First-principles data

* reaction BOBr(g) + e⁻ → BBr⁺(g) + O(g) + 2e⁻: ωB97M-V//ωB97X-D3(BJ) (remark: not checked against measurements) thermochemical threshold E$_{th}$(0 K) 18.00 eV
* polar orthorhombic Hf$_{0.5}$Zr$_{0.5}$O$_2$ (space group Pca2_1) with 12.5% of the cations replaced by La and 12.5% by Ta, stress-free, one quasi-random Hf12Zr12La4Ta4O64 cell, uniform polarization reversal with the polar and spacer layers swapping roles: HSE06 on r2SCAN+rVV10 geometries (remark: the polar phase is strongly distorted; the band's highest image may be no saddle) computed band gap (at the transition state) 5.36 eV
* nitrogen impurity at the Σ5 (210)[001] symmetric tilt boundary in fcc copper, interstitial, 7.0 solute atoms per nm²: LAK + Landauer transport (remark: the same calculation in r2SCAN missed its lab check on pure metals' clean boundaries) ΔRA relative to the clean boundary 1.36 fΩ m², areal resistance 1.51 fΩ m², mean electron reflection probability 63.5 %, Landauer conductance per unit area 0.4215 ×10¹⁵ S/m²
* vapor-phase conversion of WCl$_6$ and AlH(CH$_3$)$_2$ into WHCl$_5$ and Al(CH$_3$)$_2$Cl by exchange of ligands: CCSD(T)//ωB97X-D3(BJ) (remark: not checked against measurements) ΔH$_{rxn}$ at 298 K -96.2 kJ/mol
* perovskite compound SrHfO$_3$, (001) film at +2% biaxial strain, space group Pnma: HSE06 on r2SCAN+rVV10 geometries (remark: not checked against measurements) computed band gap 5.69 eV
* diamond cubic Si in Fd-3m, interstitial H next to interstitial O, charge 0, spin 1/2, about Cs symmetry, nucleus: O with 2 Si at 1.62 to 1.65 Å, part of the defect, 2.99 Å from the atom with the most spin: r2SCAN on HSE06 geometries (remark: this charge is never the stable one; probably depends on the cell's size; in a test radical the isotropic part was over 25% off the all-electron value) isotropic ¹⁷O hyperfine constant A$_{iso}$ -8.79 MHz, electron–nuclear dipolar coupling constant T for ¹⁷O (A∥ = A$_{iso}$ + 2T) -0.13 MHz
* B substituting for Se in free-standing monolayer 2H-MoSe$_2$: dielectric-dependent range-separated hybrid r2SCAN (remark: such values missed their lab check) ε(+/0) − E$_v$ 0.18 eV, donor ionization energy (+/0) 2.26 eV, charge-state transition energy E(+1/0) on the absolute vacuum scale -5.81 eV, acceptor ionization energy (0/-) 1.04 eV, E$_c$ − ε(0/-) 1.40 eV, charge-state transition energy E(0/-1) on the absolute vacuum scale -4.95 eV
* neutral Ag atom interacting with a second neutral Ag atom in vacuum, lowest electronic state found, relative to the separate atoms: scalar-relativistic r2SCAN (remark: not checked against measurements) interatomic potential energy U(r) at r = 2.4 Å -1.659 eV
* amorphous oxide with a metal composition of In:Ga:Zn = 3:1:1, O atom (bonded to 4 In at 2.16 to 2.50 Å), defect-free, quenched sample 4: DFT-r2SCAN (remark: such values missed their lab check; a learned potential made the glass) ¹⁷O C_Q 2.45 MHz, η$_Q$ 0.05
* F-terminated m-HfO$_2$(-111) (18.3 F nm⁻²), C atom (bonded to 3 H and O) of intact adsorbed MeOH, coverage 0.76 per nm²: PBEsol ΔSCF on r2SCAN+rVV10 geometries (remark: not checked against measurements; the surface is metastable, as it has a lower form; a bond of the surface opens) C 1s BE shift referenced to C with 3 H and one O as bonded neighbours in methanol vapour 0.37 eV
* neutral Cd atom interacting with a second neutral Cd atom in vacuum, lowest electronic state found, relative to the separate atoms: scalar-relativistic MP2 (remark: not checked against measurements) interatomic potential energy U(r) at r = 1.1 Å 174.3 eV, interatomic potential energy U(r) at r = 1.2 Å 115.3 eV, interatomic potential energy U(r) at r = 1.3 Å 76.24 eV, interatomic potential energy U(r) at r = 1.4 Å 50.00 eV, interatomic potential energy U(r) at r = 1.5 Å 32.96 eV, interatomic potential energy U(r) at r = 1.6 Å 21.68 eV
* an isolated pair of neutral Li and Cr atoms, lowest electronic state found, head-on collision, by centre-of-mass energy: scalar-relativistic ωB97M-V (remark: not checked against measurements) classical turning point at 1000 eV 0.2572 angstrom, classical turning point at 3000 eV 0.1443 angstrom
* O-vacancy defect near the interface between Al$_2$SiO$_5$ and GaN(0001), 0.8 Å into the amorphous Al2SiO5 from interface 1, the Ga face, (0001), of GaN against Al2SiO5, total charge +1, reaction: H in the O vacancy → the vacancy + H on a nearby anion: HISS (remark: one path at one site in one model; not checked against measurements) forward barrier height 2.96 eV
* a bilayer of PtSSe (S-Pt-Se from the bottom) on H-MoTe2 midway between AbA BcA and AbA CaB stacking, sites lettered from the bottom, anions in capitals, strained to a common lattice: HSE06-D3(BJ) on r2SCAN+rVV10 geometries (remark: not checked against measurements) dipole potential step (upper vacuum relative to lower vacuum) 539.1 mV
* the aqueous equilibrium NH2OH ⇌ NH2O⁻ + H⁺, ligand, in any protonation state: hydroxylamine: r2SCAN-D4/SMD//B3LYP-D4 with 12 explicit outer waters (remark: the method's mean absolute error on like measurements is 2.0 log units) pKa (25 °C) 8.4
* model native oxide of Cu: Cu$_2$O(100), bridging OH coverage 5.6 per nm², reaction O-H* + MoO2Br2 → O-MoO2Br* + HBr, 1.43 nm² cell, gas at 10 Pa: transition-state theory on rev-vdW-DF2//r2SCAN+rVV10 (remark: this method missed its lab check on sticking probabilities; an electron probably moves on adsorption; its electronic state is in doubt; the path was followed in a higher electronic state) Arrhenius parameter E$_a$ for the rate constant from the adsorbed state at 250 °C 0.51 eV, log10 of the rate constant from the adsorbed state in s⁻¹ at 250 °C 8.0
* w-AlN with 18.8% Si and 6.25% compensating vacancies on the cation sublattice, stress-free, one quasi-random Al36Si9N48 cell: DFT-HSE06 (remark: this method missed its lab check) computed band gap (counting any defect levels) 4.63 eV
* tetragonal HfCd in No. 129: RPBE lattice parameter a 3.116 angstrom, lattice constant c 9.316 angstrom
* amorphous In-Ga-Zn oxide (In:Ga:Zn = 1:4:1), Ga atom (neighbours O at 1.80, 1.80, 1.89 and 1.89 Å; nearest metal Ga at 3.06 Å; 4.73 Å from the defect) at an O vacancy (charge +1; the missing O was bonded to 1 In, 1 Ga and 1 Zn; nearest metals In at 2.0 Å, Ga at 2.1 Å, Zn at 2.2 Å, Ga at 3.3 Å and Ga at 3.7 Å): HSE06 on r2SCAN geometries (remark: a learned potential made the glass; this form is never the stable one in HSE06) integrated s spin density within the atom's PAW sphere 0.003 electrons, α minus β p-electron population in the atom's PAW sphere 0.003 electrons, net spin of d character in the atom's projector augmented-wave sphere 0.001 electrons
* Ne + Ni system (two neutral atoms in free space), lowest electronic state found, relative to the separate atoms: scalar-relativistic r2SCAN (remark: not checked against measurements) interatomic potential energy U(r) at r = 1 Å 40.46 eV, interatomic potential energy U(r) at r = 1.1 Å 24.08 eV, interatomic potential energy U(r) at r = 1.2 Å 14.28 eV, interatomic potential energy U(r) at r = 1.3 Å 8.541 eV, interatomic potential energy U(r) at r = 1.4 Å 5.236 eV, interatomic potential energy U(r) at r = 1.5 Å 3.299 eV
* B4 ZnO, V$_{\mathrm{Zn}}$-mediated Na$_{\mathrm{Zn}}$ diffusion, path: the lowest for long-range travel within one plane, charge -3: DFT-r2SCAN (remark: the pair may not be bound; a rival form or path lies close; not checked against measurements) activation energy for migration under hydrostatic strain, volume change -1.5% 1.103 eV, activation energy for migration under hydrostatic strain, volume change +1.5% 1.230 eV, diffusion barrier at -2% equibiaxial strain in the (001) plane 1.034 eV, diffusion barrier at +2% equibiaxial strain in the (001) plane 1.315 eV, migration energy at -1% strain under uniaxial stress along [100], most favorable orientation 1.091 eV, migration energy at +1% strain under uniaxial stress along [100], most favorable orientation 1.132 eV
* clean Si(001)-2x1, Ge top layer, reaction Si2H6(g) → SiH3* + SiH3* (dissociative adsorption; the two halves go to neighbouring atoms of two dimers in one row) at whichever two nearby dimer atoms give the lowest path (bare Ge and bare Ge), 2.36 nm² cell: transition-state theory on r2SCAN+rVV10 (remark: this method missed its lab check on barriers; a lower path may exist) base-10 logarithm of the per-site rate (s⁻¹, per free site) of barrier crossing from the gas at 1 Torr and 400 °C -1.3, base-10 logarithm of the per-site rate (s⁻¹, per free site) of barrier crossing from the gas at 1 Torr and 600 °C -0.6, base-10 logarithm of the per-site rate (s⁻¹, per free site) of barrier crossing from the gas at 1 Torr and 800 °C -0.2, base-10 logarithm of the per-site rate (s⁻¹, per free site) of barrier crossing from the gas at 1 Torr and 1000 °C 0.2, log10[k(400 °C)/s⁻¹], starting from the adsorbed state 5.4, log10[k(600 °C)/s⁻¹], starting from the adsorbed state 6.8
* 3C-SiC (F-43m) with Sb on 0.926% of the Si sites (4.5×10²⁰ cm⁻³), periodic array of neutral dopants, at the undoped r2SCAN lattice, no spin-orbit coupling: TASK on r2SCAN geometries (remark: the same calculation in HSE06 missed its lab check) E$_F$ relative to the VB edge 2.290 eV, electron effective mass from the plasma frequency 0.309 mₑ, unscreened Drude plasma energy 1.41 eV
* the gas-phase reaction BCl2(OPh) → BCl2 + OPh: r2SCAN-D4//PBE0-D3(BJ) (remark: not checked against measurements) DH_298 (bond dissociation enthalpy) 446.3 kJ/mol